1. orthorhombic Rb2SbF5 [#63], gap: HSE06, wavelength: 589, thickness: 500: r²SCAN with independent particles and HSE06's gap, at 589 nm refractive index at 589 nm, if that lies below the direct gap 1.54, birefringence at 589 nm, if that lies below the direct gap 0.056
2. Ni2InNbO6 [R3], gap: HSE06, wavelength: 589, thickness: 500: r²SCAN+U with independent particles and HSE06's gap, at 589 nm refractive index at 589 nm, if that lies below the direct gap 2.217, birefringence at 589 nm, if that lies below the direct gap 0.066
3. BaY2(SeO3)4 [P-1], gap: HSE06, wavelength: 589, thickness: 500: r²SCAN with independent particles and HSE06's gap, at 589 nm refractive index at 589 nm, if that lies below the direct gap 1.783, birefringence at 589 nm, if that lies below the direct gap 0.109
4. monoclinic SrGa2O4 [#14], gap: HSE06, wavelength: 589, thickness: 500: r²SCAN with independent particles and HSE06's gap, at 589 nm refractive index at 589 nm, if that lies below the direct gap 1.759, birefringence at 589 nm, if that lies below the direct gap 0.032
5. monoclinic Gd2Mo4O15 [#14], gap: own, wavelength: 589, thickness: 30: r²SCAN+U with independent particles and r²SCAN+U's gap, at 589 nm refractive index at 589 nm, if that lies below the direct gap 2.17, birefringence at 589 nm, if that lies below the direct gap 0.075
6. wolframite InNbO4, gap: HSE06, wavelength: 589, thickness: 500: r²SCAN with independent particles and HSE06's gap, at 589 nm refractive index at 589 nm, if that lies below the direct gap 2.18, birefringence at 589 nm, if that lies below the direct gap 0.092
7. tetragonal KAg2AsO4 [#121], gap: HSE06, wavelength: 589, thickness: 500: r²SCAN with independent particles and HSE06's gap, at 589 nm refractive index at 589 nm, if that lies below the direct gap 1.927, birefringence at 589 nm, if that lies below the direct gap 0.037
8. pyrochlore Y2Hf2O7, gap: own, wavelength: 589, thickness: 500: r²SCAN with independent particles and PBE0's gap, at 589 nm refractive index at 589 nm, if that lies below the direct gap 1.965, birefringence at 589 nm, if that lies below the direct gap 0.000
9. monoclinic ThTi2O6 [#15], gap: HSE06, wavelength: 589, thickness: 500: r²SCAN with independent particles and HSE06's gap, at 589 nm refractive index at 589 nm, if that lies below the direct gap 2.239, birefringence at 589 nm, if that lies below the direct gap 0.138
10. tetragonal PtVO4 [#109], gap: HSE06, wavelength: 589, thickness: 500: r²SCAN+U with independent particles and HSE06's gap, at 589 nm refractive index at 589 nm, if that lies below the direct gap 3.404, birefringence at 589 nm, if that lies below the direct gap 0.183
11. rhombohedral Ag2Ta4O11 [#167], gap: own, wavelength: 589, thickness: 500: r²SCAN with independent particles and r²SCANh's gap, at 589 nm refractive index at 589 nm, if that lies below the direct gap 2.31, birefringence at 589 nm, if that lies below the direct gap 0.107
12. ν-DyBO3 [P-1], gap: HSE06, wavelength: 589, thickness: 500: r²SCAN with independent particles and HSE06's gap, at 589 nm (remark: 4f levels left out) refractive index at 589 nm, if that lies below the direct gap 1.817, birefringence at 589 nm, if that lies below the direct gap 0.101
13. rhombohedral Ca3(BO3)2 [#167], gap: HSE06, wavelength: 589, thickness: 500: r²SCAN with independent particles and HSE06's gap, at 589 nm refractive index at 589 nm, if that lies below the direct gap 1.73, birefringence at 589 nm, if that lies below the direct gap 0.094
14. orthorhombic BiMnAlO5 [#55], gap: HSE06, wavelength: 589, thickness: 500: r²SCAN+U with independent particles and HSE06's gap, at 589 nm refractive index at 589 nm, if that lies below the direct gap 2.50, birefringence at 589 nm, if that lies below the direct gap 0.105
15. B-Nb2O5, gap: own, wavelength: 589, thickness: 500: r²SCAN with independent particles and r²SCANh's gap, at 589 nm refractive index at 589 nm, if that lies below the direct gap 2.41, birefringence at 589 nm, if that lies below the direct gap 0.219
16. orthorhombic In2Mo3O12, gap: HSE06, wavelength: 589, thickness: 500: r²SCAN with independent particles and HSE06's gap, at 589 nm refractive index at 589 nm, if that lies below the direct gap 1.83, birefringence at 589 nm, if that lies below the direct gap 0.007
17. monoclinic Ba2Si3O8 [#14], gap: HSE06, wavelength: 589, thickness: 500: r²SCAN with independent particles and HSE06's gap, at 589 nm refractive index at 589 nm, if that lies below the direct gap 1.635, birefringence at 589 nm, if that lies below the direct gap 0.022
18. monoclinic Ca2V3O8 [#12], gap: HSE06, wavelength: 589, thickness: 50: r²SCAN+U with independent particles and HSE06's gap, at 589 nm refractive index at 589 nm, if that lies below the direct gap 2.22, birefringence at 589 nm, if that lies below the direct gap 0.413
19. stoiberite (Cu5V2O10), gap: HSE06, wavelength: 589, thickness: 30: r²SCAN+U with independent particles and HSE06's gap, at 589 nm refractive index at 589 nm, if that lies below the direct gap 2.35, birefringence at 589 nm, if that lies below the direct gap 0.130
20. orthorhombic SiS2 [#43], gap: HSE06, wavelength: 589, thickness: 500: r²SCAN with independent particles and HSE06's gap, at 589 nm refractive index at 589 nm, if that lies below the direct gap 2.27, birefringence at 589 nm, if that lies below the direct gap 0.067
21. Y3In2Ga3O12 [Ia-3d]: an independent-particle absorption spectrum (r²SCAN, shifted to HSE06's gap) refractive index at 589 nm, if that lies below the direct gap 1.93, calculated height of the onset of absorption above the band gap 0.38 eV, birefringence at 589 nm 0.000, refractive index at 589 nm 1.931
22. carlfriesite (CaTe3O8), gap: HSE06, wavelength: 589, thickness: 500: r²SCAN with independent particles and HSE06's gap, at 589 nm refractive index at 589 nm, if that lies below the direct gap 2.17, birefringence at 589 nm, if that lies below the direct gap 0.184